{"compound": "an O vacancy near the interface of amorphous HfO2 on amorphous Al2O3", "system": "0.1 Å into the amorphous Al2O3 from interface 1, at a site bonded to 1 Al + 2 Hf", "method": "r2SCAN", "remark": "one site in one model; a metastable level in HSE06; a nearby site is lower; a lower state of another sort isn't counted; the same calculation in HSE06 missed its lab check", "Et − Ev (+1/0), a-HfO2 [eV]": 3.17}
{"compound": "O_i point defect near the interface of a-HfO2 on a-SiO2", "system": "amorphous HfO2 layer, 3.4 Å away from interface 2, bonded to 2 oxygen when the charge is +2 and to 4 hafnium when it is -2", "method": "TASK", "remark": "one site in one model; one charge is only metastable; the glass itself may hold the carrier; not converged with the cell's size; its depth differs with its charge; the same calculation in HSE06 missed its lab check", "Et − Ev (+2/0), a-HfO2 [eV]": -0.09}